{"compound": "Ca4P2O", "space_group": "I4/mmm, #139", "method": "PBEsol+D3(BJ)", "theoretical E_gap [eV]": 1.12}
{"compound": "BaMg2N2", "space_group": "P-3m1", "system": "at 6 GPa", "method": "r2SCAN0", "theoretical E_gap [eV]": 2.81}